1. α-quartz SiO2 [P3221], +1% uniaxial strain along [0001]: non-SCC DFTB (tight binding) E_strained − E_unstrained 0.255 meV/atom, uniaxial tensile stress (negative in compression) 0.674 GPa
2. trigonal ordered Ge₀.₂₅Si₀.₇₅O₂ [P312], P312 order with 50% unlike pairs: PBEsol enthalpy of formation -2.57 eV atom⁻¹